Calculated properties

We ran DFT-r2SCAN on amorphous aluminum hafnium titanium zirconium oxide (Hf/(Al+Hf+Ti+Zr) = 0.21, Ti/(Al+Hf+Ti+Zr) = 0.18, Zr/(Al+Hf+Ti+Zr) = 0.15) (remark: a learned potential made the glass) and found that its static relative permittivity ε_r is 14.3.
We ran DFT-r2SCAN on amorphous Hf60Sr35Sc5 oxide (remark: a learned potential made the glass) and found that its static relative permittivity ε_r is 15.6.
We ran DFT-r2SCAN on amorphous HfScON (25.3 at.% Hf, 12.5 at.% Sc, 47.9 at.% O and 14.3 at.% N) (remark: a learned potential made the glass) and found that its static relative permittivity ε_r is 21.9.
We ran DFT-r2SCAN on amorphous Te-Sb-Ge (25 at.% Sb and 5 at.% Ge, balance Te) (remark: a learned potential made the glass) and found that its static relative permittivity ε_r is 51.4.
When amorphous Se-As-S (19 at.% As and 5 at.% S, balance Se) is calculated with DFT-r2SCAN (remark: a learned potential made the glass), the static relative permittivity ε_r is 9.64.
When amorphous Se-Te-Ge (22 at.% Te and 16 at.% Ge, balance Se) is calculated with DFT-r2SCAN (remark: a learned potential made the glass), the static relative permittivity ε_r is 12.1.
We ran DFT-r2SCAN on amorphous Al54La25Y13Hf8 oxynitride with 39% N (remark: a learned potential made the glass) and found that its static relative permittivity ε_r is 17.1.
We ran DFT-r2SCAN on amorphous niobium lanthanum zirconium oxide (La/(Nb+La+Zr) = 0.32, Zr/(Nb+La+Zr) = 0.31) (remark: a learned potential made the glass) and found that its static relative permittivity ε_r is 22.4.
When amorphous aluminum hafnium barium oxide (Al0.84Hf0.1Ba0.06O1.52) is calculated with DFT-r2SCAN (remark: a learned potential made the glass), the static relative permittivity ε_r is 10.6.
We ran DFT-r2SCAN on amorphous SiAlBSrON (24.8 at.% Si, 6.4 at.% Al, 6 at.% B, 5.6 at.% Sr, 24 at.% O and 33.2 at.% N) (remark: a learned potential made the glass) and found that its static relative permittivity ε_r is 8.40.
We ran DFT-r2SCAN on amorphous S-Sb-As-Ge (24 at.% Sb, 22 at.% As and 17 at.% Ge, balance S) (remark: a learned potential made the glass) and found that its static relative permittivity ε_r is 18.6.
We ran DFT-r2SCAN on amorphous Se-Ge-S (19 at.% Ge and 9 at.% S, balance Se) (remark: a learned potential made the glass) and found that its static relative permittivity ε_r is 7.34.
When amorphous silicon lanthanum magnesium oxide (La/(Si+La+Mg) = 0.31, Mg/(Si+La+Mg) = 0.19) is calculated with DFT-r2SCAN (remark: a learned potential made the glass), the static relative permittivity ε_r is 11.7.
When amorphous hafnium aluminum oxide (Hf0.84Al0.16O1.92) is calculated with DFT-r2SCAN (remark: a learned potential made the glass), the static relative permittivity ε_r is 17.0.
When amorphous Se-Sb-In (27 at.% Sb and 15 at.% In, balance Se) is calculated with DFT-r2SCAN (remark: a learned potential made the glass), the static relative permittivity ε_r is 29.8.
We ran DFT-r2SCAN on amorphous In82Zn18 oxide (remark: a learned potential made the glass) and found that its static relative permittivity ε_r is 15.9.
When amorphous B63Si20Mg17 oxide is calculated with DFT-r2SCAN (remark: a learned potential made the glass), the static relative permittivity ε_r is 4.44.
When amorphous silicon boron sodium oxide (B/(Si+B+Na) = 0.27, Na/(Si+B+Na) = 0.23) is calculated with DFT-r2SCAN (remark: a learned potential made the glass), the static relative permittivity ε_r is 4.84.
When amorphous LaSiZrON (22.8 at.% La, 9.9 at.% Si, 8.7 at.% Zr, 32.8 at.% O and 25.8 at.% N) is calculated with DFT-r2SCAN (remark: a learned potential made the glass), the static relative permittivity ε_r is 24.3.
We ran DFT-r2SCAN on amorphous Hf48Si25Zr17Al10 oxide (remark: a learned potential made the glass) and found that its static relative permittivity ε_r is 12.7.
We ran DFT-r2SCAN on amorphous hafnium zirconium barium oxide (Zr/(Hf+Zr+Ba) = 0.29, Ba/(Hf+Zr+Ba) = 0.25) (remark: a learned potential made the glass) and found that its static relative permittivity ε_r is 16.6.
When amorphous titanium tantalum aluminum niobium oxide (Ta/(Ti+Ta+Al+Nb) = 0.14, Al/(Ti+Ta+Al+Nb) = 0.12, Nb/(Ti+Ta+Al+Nb) = 0.07) is calculated with DFT-r2SCAN (remark: a learned potential made the glass), the static relative permittivity ε_r is 25.3.
We ran DFT-r2SCAN on amorphous Ge-Te-In (36 at.% Te and 14 at.% In, balance Ge) (remark: a learned potential made the glass) and found that its static relative permittivity ε_r is 27.5.
When amorphous Al41Hf36Zr23 oxynitride with 40% N is calculated with DFT-r2SCAN (remark: a learned potential made the glass), the static relative permittivity ε_r is 18.5.
When amorphous HfBaON (29 at.% Hf, 13.7 at.% Ba, 28.7 at.% O and 28.7 at.% N) is calculated with DFT-r2SCAN (remark: a learned potential made the glass), the static relative permittivity ε_r is 18.2.
When amorphous hafnium zirconium titanium aluminum oxide (Zr/(Hf+Zr+Ti+Al) = 0.23, Ti/(Hf+Zr+Ti+Al) = 0.09, Al/(Hf+Zr+Ti+Al) = 0.05) is calculated with DFT-r2SCAN (remark: a learned potential made the glass), the static relative permittivity ε_r is 20.1.
We ran DFT-r2SCAN on amorphous hafnium magnesium oxide (Hf0.85Mg0.15O1.85) (remark: a learned potential made the glass) and found that its static relative permittivity ε_r is 18.6.
When amorphous silicon boron magnesium aluminum oxide (B/(Si+B+Mg+Al) = 0.24, Mg/(Si+B+Mg+Al) = 0.09, Al/(Si+B+Mg+Al) = 0.08) is calculated with DFT-r2SCAN (remark: a learned potential made the glass), the static relative permittivity ε_r is 4.45.
We ran DFT-r2SCAN on amorphous Sn74Si11W8In7 oxide (remark: a learned potential made the glass) and found that its static relative permittivity ε_r is 13.1.
We ran DFT-r2SCAN on amorphous Ta85Ge15 oxide (remark: a learned potential made the glass) and found that its static relative permittivity ε_r is 16.2.
When amorphous Zr-Te-O (cation ratio Zr:Te = 38:62) is calculated with DFT-r2SCAN (remark: a learned potential made the glass), the static relative permittivity ε_r is 18.2.
When amorphous Se-Si-As (31 at.% Si and 12 at.% As, balance Se) is calculated with DFT-r2SCAN (remark: a learned potential made the glass), the static relative permittivity ε_r is 6.79.